{"formula": "platinum ad-atom on a free-standing GaS sheet one layer thick", "xc": "rev-vdW-DF2", "remark": "an unsure charge correction; such values missed their lab check", "transition level ε(-/2-) measured from the VBM [eV]": 2.82, "transition level ε(-/2-) measured down from the CBM [eV]": -0.39, "vacuum-aligned ε(-1/-2) [eV]": -3.63}
{"formula": "cubic diamond (C)", "case": "complex of a substitutional aluminum impurity and a substitutional germanium impurity, in its lowest form at each charge", "xc": "DFT-r2SCAN", "remark": "the pair may not be bound", "transition level ε(+/0) measured from the VBM [eV]": 2.03, "pressure derivative of the (+1/0) level position above the valence-band maximum [meV/GPa]": 11, "rate of change with pressure of EC − ET for the (+1/0) level [meV/GPa]": -6}
{"formula": "beta-Ga2O3", "case": "gallium-site bismuth, on the Ga site with 6 O neighbours at a mean 2.00 Å, net spin 0 μB at charge +2 and 1 μB at charge +1", "xc": "HISS", "remark": "this method missed its lab check", "transition level ε(2+/+) measured from the VBM [eV]": 2.73, "transition level ε(2+/+) measured down from the CBM [eV]": 2.66}
{"formula": "rutile GeO2", "case": "germanium-site silver, net spin 2 μB at charge -1 and 1 μB at charge -2", "xc": "DD-r²SCAN", "transition level ε(-/2-) measured from the VBM [eV]": 3.60, "transition level ε(-/2-) measured down from the CBM [eV]": 1.40}
{"formula": "wurtzite CdS", "sg": "P63mc", "case": "interstitial Au", "xc": "r²SCAN+rVV10 with HSE06 band edges + a hydrogenic model with r²SCAN's band mass", "remark": "a lower state may be missing; spin-orbit coupling matters here, and is left out; less sure for a partly filled d or f shell", "transition level ε(+/0) measured from the VBM [eV]": 2.20, "transition level ε(+/0) measured down from the CBM [eV]": 0.03}
{"formula": "GaN", "case": "complex of gallium-site iron and interstitial nitrogen, net spin 3 μB at charge +1 and 4 μB at charge 0, in a metastable form at charge +1", "xc": "DD-r²SCAN", "remark": "may be a broken-symmetry spin state", "transition level ε(+/0) measured from the VBM [eV]": 1.85, "transition level ε(+/0) measured down from the CBM [eV]": 1.84}
{"formula": "Ge4SeS3", "sg": "P-1, #2", "case": "germanium-site gadolinium, an ordered alloy, on the 2i site with 3 S neighbours at a mean 2.44 Å", "xc": "HSE06 + a hydrogenic model with r²SCAN's band mass", "remark": "this method missed its lab check; 4f levels left out", "transition level ε(+/0) measured from the VBM [eV]": 1.61, "transition level ε(+/0) measured down from the CBM [eV]": 0.03}
{"formula": "alpha-quartz SiO2", "case": "complex of silicon-site phosphorus and silicon-site phosphorus, net spin 1 μB at charge -1 and 0 μB at charge -2, in a metastable form at charge -1", "xc": "DFT-HSE06", "remark": "one charge is never the lowest (negative U)", "transition level ε(-/2-) measured from the VBM [eV]": 5.61, "transition level ε(-/2-) measured down from the CBM [eV]": 2.21}
{"formula": "ZrHfO4", "sg": "Pc, #7", "case": "complex of an oxygen-site vacancy and hydrogen at an interstitial site, on the O site with 2 Hf + 1 Zr neighbours at a mean 2.11 Å, net spin 1 μB at charge +2 and 0 μB at charge +1, in a metastable form at charge +2", "xc": "DD-r²SCAN", "remark": "one charge is never the lowest (negative U); the pair isn't bound at some charges; the host itself traps this carrier about as well", "transition level ε(2+/+) measured from the VBM [eV]": 0.72, "transition level ε(2+/+) measured down from the CBM [eV]": 5.61}
{"formula": "Si2CN4", "sg": "Aea2", "case": "Pb on C's site", "xc": "r²SCAN with HSE06 band edges", "remark": "spin-orbit coupling matters here, and is left out; a charge may not be stable; an unsure finite-size correction; the carriers may be the host's own; the host's gap may be too narrow", "transition level ε(2-/3-) measured from the VBM [eV]": 5.68, "transition level ε(2-/3-) measured down from the CBM [eV]": 0.09}
{"formula": "zinc-blende BP", "case": "boron-site cadmium", "xc": "G0W0 from r²SCAN + r²SCAN relaxation energies", "remark": "not converged with the cell's size; not checked against measurements", "transition level ε(+/0) measured from the VBM [eV]": 0.33, "transition level ε(0/-) measured from the VBM [eV]": 0.82}
{"formula": "GaAs", "case": "tungsten at an interstitial site, net spin 2 μB at charge +2 and 1 μB at charge +1", "xc": "DFT-r2SCAN", "remark": "this method missed its lab check", "transition level ε(2+/+) measured from the VBM [eV]": 0.26, "transition level ε(2+/+) measured down from the CBM [eV]": 0.70}
{"formula": "CdMg3Te4", "sg": "P-43m, #215", "case": "magnesium-site tin, an ordered alloy", "xc": "r²SCAN+rVV10 with HSE06 band edges", "remark": "spin-orbit coupling matters here, and is left out; the host's gap may be too narrow", "transition level ε(2+/+) measured from the VBM [eV]": 0.86, "transition level ε(2+/+) measured down from the CBM [eV]": 1.89, "transition level ε(+/0) measured from the VBM [eV]": 1.34, "transition level ε(+/0) measured down from the CBM [eV]": 1.42}
{"formula": "Ge4Se3S", "sg": "P-1, #2", "case": "germanium-site niobium, an ordered alloy, on the 2i site with 1 S + 2 Se neighbours at a mean 2.53 Å", "xc": "r²SCAN+rVV10 with HSE06 band edges", "remark": "less sure for a partly filled d or f shell", "transition level ε(+/0) measured from the VBM [eV]": 0.55, "transition level ε(+/0) measured down from the CBM [eV]": 0.91}
{"formula": "rock-salt PbSe", "sg": "Fm-3m, #225", "case": "lead-site zirconium", "xc": "r²SCAN+rVV10 with HSE06 band edges + a hydrogenic model with r²SCAN's band mass", "remark": "spin-orbit coupling matters here, and is left out; less sure for a partly filled d or f shell; this method missed its lab check", "transition level ε(2+/+) measured from the VBM [eV]": 0.72, "transition level ε(2+/+) measured down from the CBM [eV]": 0.00, "transition level ε(+/0) measured from the VBM [eV]": 0.72, "transition level ε(+/0) measured down from the CBM [eV]": 0.00}
{"formula": "Al3YN4", "sg": "Cm, #8", "case": "yttrium-site arsenic, an ordered alloy", "xc": "DD-RSH-CAM", "remark": "a charge may not be stable", "transition level ε(0/2-) measured from the VBM [eV]": 4.23, "transition level ε(0/2-) measured down from the CBM [eV]": 0.03}
{"formula": "α-Al2O3", "sg": "R-3c", "case": "Hf on Al's site next to a vacancy of O, in its lowest form at each charge", "xc": "DD-r²SCAN", "remark": "the spin is unsure; not checked against measurements", "transition level ε(0/-) measured from the VBM [eV]": 7.74, "pressure derivative of the (0/-1) level position above the valence-band maximum [meV/GPa]": 14, "rate of change with pressure of EC − ET for the (0/-1) level [meV/GPa]": 37}
{"formula": "AlN", "case": "complex of aluminum-site magnesium and an aluminum-site vacancy, net spin 1 μB at charge +1 and 2 μB at charge 0, in a metastable form at charge 0", "xc": "HISS", "remark": "one charge is never the lowest (negative U); the same atoms are lower as another defect; the spin is unsure; may be a broken-symmetry spin state; this method missed its lab check", "transition level ε(+/0) measured from the VBM [eV]": 0.76, "transition level ε(+/0) measured down from the CBM [eV]": 5.86}
{"formula": "Dy2O3", "sg": "Ia-3", "case": "Cr on Dy's site, on the 8a site with 6 O neighbours at a mean 2.28 Å", "xc": "DFT-HSE06", "remark": "less sure for a partly filled d or f shell; the host's gap may be too narrow; this method missed its lab check", "transition level ε(2+/+) measured from the VBM [eV]": 0.49, "transition level ε(2+/+) measured down from the CBM [eV]": 4.97, "transition level ε(+/0) measured from the VBM [eV]": 1.44, "transition level ε(+/0) measured down from the CBM [eV]": 4.02, "transition level ε(0/-) measured from the VBM [eV]": 4.43, "transition level ε(0/-) measured down from the CBM [eV]": 1.03}
{"formula": "Se-substitutional Sb in freestanding ML 1T-SnSe2", "xc": "r²SCAN+rVV10 + SOC", "remark": "the same atoms are lower as another defect; such values missed their lab check", "transition level ε(2+/+) measured from the VBM [eV]": -0.57, "transition level ε(2+/+) measured down from the CBM [eV]": 1.65, "vacuum-aligned ε(+2/+1) [eV]": -6.86}
{"formula": "zircon-type ZrSiO4", "case": "silicon-site aluminum, net spin 2 μB at charge +1 and 1 μB at charge 0", "xc": "DFT-HSE06", "remark": "the same atoms are lower as another defect", "transition level ε(+/0) measured from the VBM [eV]": 0.21, "transition level ε(+/0) measured down from the CBM [eV]": 6.25}
{"formula": "BN", "sg": "F-43m", "case": "O on N's site next to Si on B's site, in its lowest form at each charge", "xc": "DFT-r2SCAN", "remark": "the pair may not be bound; not checked against measurements", "transition level ε(2+/0) measured from the VBM [eV]": 3.39, "pressure derivative of the (+2/0) level position above the valence-band maximum [meV/GPa]": 4, "rate of change with pressure of EC − ET for the (+2/0) level [meV/GPa]": -1}
{"formula": "rhombohedral perovskite AlLaO3", "case": "gold at an interstitial site", "xc": "DFT-HSE06", "remark": "a lower state may be missing; the guest may have taken a host atom's site; not converged with the cell's size; spin-orbit coupling matters here, and is left out; less sure for a partly filled d or f shell; r2SCAN misplaces the host's 4f levels; the host's gap may be too narrow; this method missed its lab check", "transition level ε(+/-) measured from the VBM [eV]": 3.92, "transition level ε(+/-) measured down from the CBM [eV]": 1.56}
{"formula": "sinoite (Si2ON2)", "case": "oxygen-site boron", "xc": "DD-RSH-CAM", "remark": "the host's gap may be too wide", "transition level ε(2-/3-) measured from the VBM [eV]": 7.25, "transition level ε(2-/3-) measured down from the CBM [eV]": 0.88}
{"formula": "interstitial Co in amorphous WO3", "case": "mean over cells' lowest sites", "xc": "DFT-r2SCAN", "remark": "not checked against measurements; a learned potential made the glass", "transition level ε(3+/2+) measured from the VBM [eV]": 0.97}
{"formula": "a-SiOₓ with x = 1.75 and one extra Ni atom", "case": "mean over cells' lowest sites", "xc": "DFT-r2SCAN", "remark": "not checked against measurements; the glass is a bond-switching model", "transition level ε(2+/+) measured from the VBM [eV]": 0.05, "transition level ε(+/0) measured from the VBM [eV]": 1.55, "transition level ε(0/-) measured from the VBM [eV]": 3.74}
{"formula": "ZnMgO2", "sg": "Pmc2_1, #26", "case": "magnesium-site gold, an ordered alloy", "xc": "DFT-HSE06", "remark": "not converged with the cell's size; spin-orbit coupling matters here, and is left out; less sure for a partly filled d or f shell; the host's gap may be too narrow", "transition level ε(2+/+) measured from the VBM [eV]": 0.87, "transition level ε(2+/+) measured down from the CBM [eV]": 3.00}
{"formula": "GaAl7N8", "sg": "Cm", "case": "C on Al's site, an ordered alloy, on the 4b site with 4 N neighbours at a mean 1.89 Å", "xc": "G0W0 from r²SCAN + r²SCAN relaxation energies", "remark": "a charge may not be stable; an unsure finite-size correction; the host's gap may be too narrow; not converged with the cell's size; not checked against measurements", "transition level ε(2-/3-) measured from the VBM [eV]": 5.42}
{"formula": "cubic Sc2O3", "sg": "Ia-3", "case": "F on O's site next to F on O's site, in its lowest form at each charge", "xc": "DFT-HSE06", "remark": "not checked against measurements", "transition level ε(0/-) measured from the VBM [eV]": 5.40, "pressure derivative of the (0/-1) level position above the valence-band maximum [meV/GPa]": 15, "rate of change with pressure of EC − ET for the (0/-1) level [meV/GPa]": -7}
{"formula": "baddeleyite (ZrO2)", "case": "zirconium-site tin, net spin 1 μB at charge -1 and 0 μB at charge -2", "xc": "DFT-HSE06", "remark": "one charge is never the lowest (negative U)", "transition level ε(-/2-) measured from the VBM [eV]": 4.11, "transition level ε(-/2-) measured down from the CBM [eV]": 1.18}
{"formula": "β-Si3N4", "sg": "P63/m", "case": "C on Si's site next to Mg on Si's site, in its lowest form at each charge", "xc": "DFT-HSE06", "remark": "not checked against measurements", "transition level ε(-/2-) measured from the VBM [eV]": 2.21, "pressure derivative of the (-1/-2) level position above the valence-band maximum [meV/GPa]": 2, "rate of change with pressure of EC − ET for the (-1/-2) level [meV/GPa]": 11}
{"formula": "Al7BN8", "sg": "Cm, #8", "case": "molybdenum at an interstitial site, an ordered alloy", "xc": "DFT-HSE06", "remark": "a lower state may be missing; less sure for a partly filled d or f shell; a charge may not be stable; the host's gap may be too narrow; this method missed its lab check", "transition level ε(4+/3+) measured from the VBM [eV]": 1.14, "transition level ε(4+/3+) measured down from the CBM [eV]": 3.91, "transition level ε(3+/2+) measured from the VBM [eV]": 1.31, "transition level ε(3+/2+) measured down from the CBM [eV]": 3.74}